When the nitrogen vacancy with an added fluorine atom near the interface of SiO2 deposited on GaN(1-100) (0.5 angstroms inside the GaN from interface 1) is calculated with DFT-r2SCAN (remark: one site in one model; the defect moves or rebonds away from this site; includes a wider rearrangement of the stack; not checked against measurements), the binding energy of F referenced to interstitial F (5.2 Å into GaN), Fermi energy at the VBM of GaN, positive = bound is 3.49 eV.